Simulation summary

reaction Ir(CH2CHCHCH2)(Cp)* → Ir(Cp)* + CH2CHCHCH2* on Ir(111) precovered with 7.4 O per nm², in-plane cell area 1.61 nm² by harmonic transition-state theory on RPBE//rev-vdW-DF2 (remark: DFT didn't follow the whole path; may be too fast, as any rise to the separated fragments isn't counted; the reactant is unbound in this method, so this means little) → log10 of the forward rate constant in s⁻¹ (200 °C) 2.3, log10 of the forward rate constant in s⁻¹ (300 °C) 4.3, log10 of the forward rate constant in s⁻¹ (400 °C) 5.7
the reaction CH3CO* → CH3C* + O* on Rh(100) by harmonic transition-state theory on rev-vdW-DF2 (remark: this method missed its lab check on barriers) → log10 of the forward rate constant in s⁻¹ (200 °C) 3.1, log10 of the forward rate constant in s⁻¹ (300 °C) 4.9, log10 of the forward rate constant in s⁻¹ (400 °C) 6.1, log10 of the backward rate constant in s⁻¹ (300 °C, per site at unit coverages) 2.7
reaction Ru(PhEt)(chd)* → Ru(chd)* + PhEt* on Ru(0001) precovered with 7.5 CO per nm², 1.59 nm² cell, PhEt: ethylbenzene, chd: 1,3-cyclohexadiene by harmonic transition-state theory on optB88-vdW//rev-vdW-DF2 (remark: the same calculation in rev-vdW-DF2 missed its lab check on clean surfaces' barriers; DFT didn't follow the whole path; the saddle is mainly another motion than the bond's breaking; may be too fast, as any rise to the separated fragments isn't counted) → log10 of the forward rate constant in s⁻¹ (200 °C) -0.3, log10 of the forward rate constant in s⁻¹ (300 °C) 1.9, log10 of the forward rate constant in s⁻¹ (400 °C) 3.5
AlH₃Cl* → AlH₂Cl* + H* on the Al-terminated NiAl(100) surface by harmonic transition-state theory on RPBE//rev-vdW-DF2 → log10 of the forward rate constant in s⁻¹ (200 °C) 8.2, log10 of the forward rate constant in s⁻¹ (300 °C) 9.0, log10 of the forward rate constant in s⁻¹ (400 °C) 9.6, log10 of the backward rate constant in s⁻¹ (300 °C, per site at unit coverages) 8.1